Computed values

## oxygen vacancy occupied by one hydrogen atom in amorphous InGaZnO4 (quench rate 270 K/ps)
HSE06 (relaxed in HSE06) results
remark: a learned potential made the glass; not checked against measurements; the RPA puts such levels lower in energy; leaves out sites that trap nothing; some of its traps are shallow in r2SCAN, and may ionise in a larger cell
σ of ε(+1/-1) over sites: 0.38 eV
standard deviation among sites of the charge-state transition level (+1/-1), after any energetically downhill hop in either charge state: 0.34 eV